DFT results

trigonal Mg3Cd3S3Te2Se(10-10) (space group P31m, no. 157), t_film = 6.5 Å / RPBE (remark: doubtful: it includes the strain energy of another functional's geometry) / γ_surf 0.26 J/m²
VNiSi (space group F-43m), (110) surface, 5.7 Å film / MACE-MPA-0 (machine-learned potential) / γ_surf 1.93 J/m²
hexagonal Mo3TlSe3(0001) (space group P6_3/m, no. 176), t_film = 8.9 Å / PBEsol / γ_surf 1.06 J/m²
orthorhombic TiNiSi2(100) (space group Pmn2_1, no. 31), t_film = 3.8 Å / r2SCAN (remark: doubtful: it includes the strain energy of another functional's geometry) / γ_surf 1.58 J/m²